According to r2SCAN, a Ru atom occupying a Hf lattice site (Ru_Hf) in monoclinic hafnium(IV) oxide (net spin moment: 1 μB for charge -3, 0 μB for charge -4, metastable defect configuration for charge -3) (remark: one charge is never the lowest (negative U); the carrier changes its orbital on the way; one vibration describes it poorly; the host also self-traps holes; from an extrapolated curve; such barriers missed their lab check, and real ones can be far lower) has a classical capture barrier from the configuration-coordinate curves (hole capture at charge -4) of 1.53 eV.